Computed values

According to LAK on r2SCAN geometries, an O atom (bonded to 1 In, 1 Ga and 2 Zn; 3.30 Å from the defect) at interstitial H (charge -1; as H on metal; nearest metals Ga at 1.7 Å, Zn at 1.8 Å, Zn at 2.6 Å, In at 3.0 Å and Ga at 3.1 Å) in InGaZnO₄ quenched into the amorphous state at 270 K ps⁻¹ (remark: such values missed their lab check; a learned potential made the glass; usually not the lowest form at this charge) has a ¹⁷O NMR quadrupolar coupling parameter C_Q of -1.94 MHz.